DFT results

BaRu2As2 (barium ruthenium arsenide) (P4/nmm, tetragonal) was studied in DFT-r2SCAN, where its magnetic moment equals 0.00 μ_B/atom.
Within DFT-r2SCAN, MgNiSi (magnesium nickel silicide) (P63mc, hexagonal) is found to have a density of 4.43 g cm⁻³, a ΔE vs. competing phases of 135 meV per atom, an atomization energy per atom of 3.97 eV atom⁻¹ and a N(EF) of 0.38 per eV per atom.